First-principles data

Calculations on monoclinic PbCu4GeS4Se2 (space group Cm, #8) with DFT (r2SCAN) yield an electronic DOS in a window of about ±0.4 eV centered on the Fermi energy of 0.317 states/eV per atom and an E_mix (ref. Cu2GeS2Se and Cu2PbS2Se, both Imm2) of 12.16 meV per atom.
Calculations on Al substituting for Pt in TaPt2 (space group I4/mmm) (1 in 18) with DFT-PBEsol (remark: doubtful: the average over energy may be far from the value at the Fermi level itself, and can even change the other way) yield an electronic DOS in a window of about ±0.4 eV centered on the Fermi energy of 0.391 states/eV per atom.
With DFT-PBEsol, we obtain for Zr(Y) in rhombohedral Co3Y2Ge (space group R-3m, #166) (1 in 8) an electronic DOS in a window of about ±0.4 eV centered on the Fermi energy of 1.077 states/eV per atom.
Calculations on orthorhombic ordered LaCu2As1.5P0.5 (space group Amm2, #38) with DFT (r2SCAN) yield an electronic DOS in a window of about ±0.4 eV centered on the Fermi energy of 0.356 states/eV per atom and an E_mix (ref. LaCu2P2 and LaCu2As2, both I4/mmm) of 0.062 meV per atom.
Calculations on Al substituting for Si in Ba2Ga3Si (space group P-6m2) (1 in 4) with DFT (r2SCAN) yield an electronic DOS in a window of about ±0.4 eV centered on the Fermi energy of 0.487 states/eV per atom.
Calculations on a neutral Sc-on-Ta antisite in ScHf2TaC4 (space group P2/m) (32-atom cell) with OFR2 yield an electronic DOS in a window of about ±0.4 eV centered on the Fermi energy of 0.221 states/eV per atom.
With hybrid DFT (HSE06), we obtain for cubic Al16Rh7Ti6 (space group Fm-3m, #225) an electronic DOS in a window of about ±0.4 eV centered on the Fermi energy of 0.401 states/eV per atom.
Calculations on neutral V(Al) (site 4 of 5) in orthorhombic Al7CuNiPt3 (space group Amm2, #38) (24-atom cell) with mBEEF yield an electronic DOS in a window of about ±0.4 eV centered on the Fermi energy of 0.413 states/eV per atom.
Calculations on S(N) (site 2 of 6) in rhombohedral Ti3Hf4CN6 (space group R3m, #160) (5.56% S) with hybrid DFT (HSE06) yield an electronic DOS in a window of about ±0.4 eV centered on the Fermi energy of 0.276 states/eV per atom.
Calculations on neutral Cu(i) in trigonal Ta2Hf3S5Se5 (space group P3m1, #156) (45-atom cell) with HSE06+D3(BJ) yield an electronic DOS in a window of about ±0.4 eV centered on the Fermi energy of 0.308 states/eV per atom.
With DFT-PBEsol, we obtain for Ga(Al) in tetragonal AlCo4Mn3 (space group I4/mmm, #139) (1 in 4) an electronic DOS in a window of about ±0.4 eV centered on the Fermi energy of 0.677 states/eV per atom, a spin polarisation of the electronic states near the Fermi level of 77.20 %, a net μ_spin per cell of 48.01 μB and a largest local spin magnetic moment μ_spin of 2.820 μB.
Calculations on HfZrTiNi (space group I4/mmm) with DFT (LDA) yield an electronic DOS in a window of about ±0.4 eV centered on the Fermi energy of 1.096 states/eV per atom.
Calculations on orthorhombic CdSn2TeS2 (space group Cmcm, #63) with DFT (r2SCAN) yield an electronic DOS in a window of about ±0.4 eV centered on the Fermi energy of 0.083 states/eV per atom.
With DFT (r2SCAN), we obtain for Pt(Fe) in tetragonal Fe2B (space group I4/mcm, #140) (1 in 16) an electronic DOS in a window of about ±0.4 eV centered on the Fermi energy of 0.469 states/eV per atom, a spin polarisation of the electronic states near the Fermi level of -35.50 %, a net μ_spin per cell of 33.84 μB and a largest local spin magnetic moment μ_spin of 2.449 μB.
Calculations on trigonal Ag3Pd2Mg4 (space group P-3m1, #164) with hybrid DFT (HSE06) yield an electronic DOS in a window of about ±0.4 eV centered on the Fermi energy of 0.304 states/eV per atom.
With DFT (r2SCAN), we obtain for As substituting for Al in γ-TiAl (space group P4/mmm) (12.5% As) an electronic DOS in a window of about ±0.4 eV centered on the Fermi energy of 0.700 states/eV per atom.
Calculations on Si(Pt) (4-fold site) in monoclinic NiPt2Pd3Ge3 (space group Pm, #6) (1 in 8) with r2SCAN+SOC yield an electronic DOS in a window of about ±0.4 eV centered on the Fermi energy of 0.272 states/eV per atom.
With DFT-PBEsol, we obtain for N(O) (6-fold site) in tetragonal RuSrBa2O6 (space group I4/m, #87) (1 in 24) (remark: not the ground state) an electronic DOS in a window of about ±0.4 eV centered on the Fermi energy of 0.367 states/eV per atom, a spin polarisation of the electronic states near the Fermi level of 60.11 %, a net μ_spin per cell of 6.838 μB and a largest local spin magnetic moment μ_spin of 1.065 μB.
With hybrid DFT (HSE06), we obtain for tetragonal ordered LaIn0.2Al0.8 (space group P4/mmm, #123) an electronic DOS in a window of about ±0.4 eV centered on the Fermi energy of 0.319 states/eV per atom.
Calculations on neutral Al(Ag) (5-fold site) in tetragonal Al4Ag3MgCa2 (space group P-4m2, #115) (30-atom cell) with DFT (r2SCAN) yield an electronic DOS in a window of about ±0.4 eV centered on the Fermi energy of 0.436 states/eV per atom.
Calculations on B(C) in tetragonal CaLa2CBi (space group P4/mmm, #123) (25% B) with DFT-PBEsol yield an electronic DOS in a window of about ±0.4 eV centered on the Fermi energy of 0.574 states/eV per atom.
Calculations on Sb(Ge) in tetragonal GaGe2Bi (space group I-42d, #122) (1 in 16) with DFT-PBEsol yield an electronic DOS in a window of about ±0.4 eV centered on the Fermi energy of 0.216 states/eV per atom.
With hybrid DFT (HSE06), we obtain for Co(Mn) in orthorhombic Ni5Mn2Si (space group Pbam, #55) (1 in 8) an electronic DOS in a window of about ±0.4 eV centered on the Fermi energy of 0.224 states/eV per atom, a spin polarisation of the electronic states near the Fermi level of 3.27 %, a net μ_spin per cell of 42.35 μB and a largest local spin magnetic moment μ_spin of 3.973 μB.
Calculations on orthorhombic Al2PdPtBa (space group Cmme, #67) with hybrid DFT (HSE06) yield an electronic DOS in a window of about ±0.4 eV centered on the Fermi energy of 0.484 states/eV per atom.